Simulation summary

orthorhombic Ba1 In2 S2 Te2 (space group Cccm, orthorhombic) | r2SCAN with spin–orbit coupling | valence-band spin splitting: 0.00 meV | linear-in-k valence-band spin-splitting parameter: 0.00 eV Å | magnitude of the conduction-band spin splitting: 0.00 meV | k-linear conduction-band spin-splitting coefficient: 0.00 eV Å
monoclinic Pd2CuAg6 intermetallic (space group C2/m, monoclinic) | r²SCAN | ΔH_f: -0.01 eV per atom
ZnCo2S4 (space group Fd-3m) | r²SCAN | average Zn Bader charge: 0.93 e | average Co Bader charge: 0.83 e | average S Bader charge: -0.65 e
CdF4 (space group C2/m) | r2SCAN+rVV10 | CB effective mass m_n* within the layers: 3.1 m₀ | electron density-of-states effective mass: 5.2 m₀ | conduction band effective density of states N_c at 300 K: 3e+20 per cm³ | spacing of the two lowest CBs: 1.75 eV | hole effective mass: 5.0 m₀ | in-plane effective mass of holes: 3.5 m₀
orthorhombic ScZr2Cu intermetallic (space group Immm, orthorhombic) | r²SCAN | atomic volume: 20.5 Å³ per atom
orthorhombic Ca2RhZn2 intermetallic (space group Immm, orthorhombic) | r²SCAN | ΔH_f: -0.41 eV per atom
orthorhombic Cs3PbBi2 intermetallic (space group Ibam, orthorhombic) | r2SCAN+rVV10 | unscreened plasma energy of the conduction electrons: 1.54 eV | minimum unscreened ħω_p over polarizations: 0.58 eV | lowest volume plasmon energy E_p: 0.58 eV | interband absorption onset energy: 0.68 eV | width of the transparent region above the plasmon frequency: 0.10 eV | solar absorptance of an opaque sample: 67 %
cubic ZrNiCuGa intermetallic (space group F-43m, cubic) | r²SCAN | 4d-projected local density of states at the Fermi level per eV per zirconium atom: 0.57 | 3d-projected local density of states at the Fermi level per eV per nickel atom: 0.39 | 3d-projected local density of states at the Fermi level per eV per copper atom: 0.14 | 4s-projected local density of states at the Fermi level per eV per gallium atom: 0.010 | 4p-projected local density of states at the Fermi level per eV per gallium atom: 0.22
monoclinic potassium scandium chloride K3ScCl6 (space group P21/c, monoclinic) | r2SCAN+rVV10 | m_h* (∥ c): 2.8 m₀ | b-axis hole effective mass: 6.5 m₀
tetragonal Ca2Pt4Sn3Bi intermetallic (space group P-4m2, tetragonal) | r²SCAN | hyperbolic window width: 0.00 eV | average interband ε₂ between 800 and 2500 nm: 40
tetragonal NiRhSn intermetallic (space group P4/nmm, tetragonal) | r²SCAN | ρλ figure of merit along the worst transport axis: 12.5 ×10⁻¹⁶ Ω m²
Sc2SnSe4 (space group Fd-3m) | r2SCAN+rVV10 | calculated E_g^dir: 0.97 eV | calculated E_g^SOC: 0.66 eV